Simulation summary

- monoclinic Ni2(PO4)F [P2_1/c]: r²SCAN+U D_calc 4.46 g/cm³
- trigonal GaGe2AsH2Cl2 [P3m1]: r²SCAN+rVV10 D_calc 3.48 g/cm³, formation energy with respect to competing phases 67 meV per atom, cohesive energy per atom 3.11 eV per atom
- orthorhombic lithium silver vanadium sulfide (LiAg2VS4) [Pmn2_1]: r2SCAN D_calc 3.86 g/cm³, formation energy with respect to competing phases 2 meV per atom, cohesive energy per atom 3.73 eV per atom
- rhombohedral Cs5Tl3Ni8Cr12O48 [R3]: r²SCAN+U D_calc 4.68 g/cm³, formation energy with respect to competing phases -3 meV per atom
- rhombohedral Li-Sn-Bi compound LiSnBi3 [R-3m]: r²SCAN+rVV10 D_calc 8.16 g/cm³, formation energy with respect to competing phases 57 meV per atom, cohesive energy per atom 2.66 eV per atom, total DOS at the Fermi energy 0.069 per eV per atom
- tetragonal sodium niobium oxide (Na4NbO4) [I4/mmm]: r2SCAN D_calc 4.04 g/cm³, formation energy with respect to competing phases 219 meV per atom, cohesive energy per atom 4.40 eV per atom
- Tl4SnTe2Se [I4/mcm]: r²SCAN+rVV10 D_calc 8.71 g/cm³, formation energy with respect to competing phases 41 meV per atom, cohesive energy per atom 2.91 eV per atom, total DOS at the Fermi energy 0.01 per eV per atom
- MgAl2Zr7N11 [Cm]: r2SCAN D_calc 5.59 g/cm³, formation energy with respect to competing phases 71 meV per atom, cohesive energy per atom 6.55 eV per atom, total DOS at the Fermi energy 0.19 per eV per atom
- tetragonal yttrium cobalt silicide (YCo2Si2) [I4/mmm]: PBEsol D_calc 6.15 g/cm³, formation energy with respect to competing phases -76 meV per atom, total DOS at the Fermi energy 0.54 per eV per atom
- monoclinic ordered GeSe0.5S0.5 [P2_1/m]: r²SCAN+D4 D_calc 4.71 g/cm³, formation energy with respect to competing phases 23 meV per atom
- tetragonal LaAgOTe [P4/mmm]: r2SCAN D_calc 7.12 g/cm³, formation energy with respect to competing phases 26 meV per atom, cohesive energy per atom 5.06 eV per atom
- Lu2Be2CoGaO8 [P21/c]: r2SCAN D_calc 7.18 g/cm³, formation energy with respect to competing phases 33 meV per atom, cohesive energy per atom 6.15 eV per atom
- OsTe2 [Pnma]: r2SCAN D_calc 10.42 g/cm³, formation energy with respect to competing phases 63 meV per atom, cohesive energy per atom 4.30 eV per atom
- orthorhombic barium ytterbium hafnium oxide (BaYbHf2O6) [Pmn2_1]: r2SCAN D_calc 9.25 g/cm³, formation energy with respect to competing phases 47 meV per atom, cohesive energy per atom 6.97 eV per atom
- rhombohedral Cu13Mg3Co4Pt3Rh3O26 [R3]: r²SCAN+U D_calc 7.03 g/cm³, formation energy with respect to competing phases 52 meV per atom
- tetragonal bismuth(III) oxyiodide: r²SCAN+rVV10 D_calc 7.94 g/cm³, formation energy with respect to competing phases -45 meV per atom, cohesive energy per atom 3.38 eV per atom [measured: density = 7.922 g/cm³]
- orthorhombic Mn2HF3 [Cmcm]: r²SCAN+U D_calc 3.76 g/cm³
- FeSeS [Pmn21]: r²SCAN+rVV10 D_calc 6.24 g/cm³, formation energy with respect to competing phases 23 meV per atom, cohesive energy per atom 4.00 eV per atom
- tetragonal barium scandium oxide (Ba4ScO4) [I4/m]: PBEsol D_calc 5.87 g/cm³, formation energy with respect to competing phases 190 meV per atom, total DOS at the Fermi energy 0.40 per eV per atom
- orthorhombic calcium platinum silicide (Ca2PtSi) [Cmcm]: HSE06 D_calc 5.70 g/cm³, formation energy with respect to competing phases 56 meV per atom
- hexagonal zirconium beryllium phosphide (Zr2BeP2) [P6_3/mmc]: r2SCAN D_calc 5.40 g/cm³, formation energy with respect to competing phases 110 meV per atom, cohesive energy per atom 5.53 eV per atom, total DOS at the Fermi energy 0.24 per eV per atom
- monoclinic Zn4In5RhV2O18 [C2/m]: r2SCAN D_calc 6.34 g/cm³, formation energy with respect to competing phases 17 meV per atom, cohesive energy per atom 4.67 eV per atom
- orthorhombic sodium lead bismuth selenide (NaPbBiSe3) [Imm2]: r²SCAN+rVV10 D_calc 6.89 g/cm³, formation energy with respect to competing phases 17 meV per atom, cohesive energy per atom 3.26 eV per atom
- PtGeSe [Pca21]: r²SCAN+rVV10 D_calc 10.45 g/cm³, formation energy with respect to competing phases -201 meV per atom, cohesive energy per atom 4.92 eV per atom [measured: density = 10.52 g/cm³ (orthorhombic, X-ray density)]
- monoclinic barium tin germanide (BaSnGe) [P2_1/c]: r2SCAN D_calc 5.37 g/cm³, formation energy with respect to competing phases 42 meV per atom, cohesive energy per atom 3.66 eV per atom
- orthorhombic gadolinium sesquioxide [Pnma]: r2SCAN D_calc 8.90 g/cm³, formation energy with respect to competing phases 103 meV per atom, cohesive energy per atom 6.93 eV per atom [measured: Gd2O3 (Ia-3): density = 7.61 g/cm³]
- tetragonal Ti-W-Sn compound Ti2W7Sn [P4/mmm]: r2SCAN D_calc 15.27 g/cm³, formation energy with respect to competing phases 66 meV per atom, cohesive energy per atom 6.91 eV per atom, total DOS at the Fermi energy 0.61 per eV per atom
- monoclinic ordered SrMg2In0.75Ga0.75Al0.5N4 [Pm]: r2SCAN D_calc 4.73 g/cm³, formation energy with respect to competing phases 21 meV per atom, cohesive energy per atom 4.18 eV per atom
- tetragonal Li2Cu4TiWTe8 [I-4m2]: HSE06 D_calc 5.46 g/cm³
- monoclinic neodymium yttrium tantalum oxide (NdY2Ta3O12) [C2/c]: r2SCAN D_calc 7.73 g/cm³, formation energy with respect to competing phases 9 meV per atom
- tetragonal barium nickel oxide (Ba3NiO4) [I4/mmm]: r²SCAN+rVV10 D_calc 6.52 g/cm³, formation energy with respect to competing phases 95 meV per atom, cohesive energy per atom 5.25 eV per atom
- cubic stannous telluride [P2_13]: r2SCAN D_calc 5.94 g/cm³, formation energy with respect to competing phases 29 meV per atom, cohesive energy per atom 3.00 eV per atom [measured: SnTe (Fm-3m): cohesive energy = 568 kJ/mol (heats of formation); SnTe (β, cubic, Fm-3m): density = 6.445 g/cm³]